According to HSE06-D3(BJ)//r²SCAN+rVV10, the reaction O-[C5H13O2Si]* + HfCp(NMe2)3 → O-Hf(C5H5)(NMe2)2* + [C5H13O2Si]NMe2 (HfCp(NMe2)3 = (cyclopentadienyl)tris(dimethylamido)hafnium) at a full inhibitor layer of trimethoxy(propyl)silane (bound by Si(nPr)(OMe)3 + H* → SiC5H13O2* + CH4O; 2.8 per nm²), less one molecule per cell, on amorphous SiO₂ surface with an OH density of 4.1 nm⁻² (1.45 nm² supercell) (remark: not checked against measurements; an unconfirmed saddle; one patch of a glass that a learned potential made; the slab has a lower form) has a ΔETS (vs. separated reactants) of 1.78 eV and an activation barrier from the adsorbed state of 2.74 eV.